{"compound": "aqueous [Cu(NO3)3]²⁻", "system": "distorted trigonal planar, singlet, ligand bound by 3 O; ligand, in any protonation state: nitrate", "method": "ωB97M-V/SMD//B3LYP-D4 with no outer waters", "Cu IAO atomic charge [e]": 0.73, "⟨q_IAO(NO3)⟩ per ligand [e]": -0.91}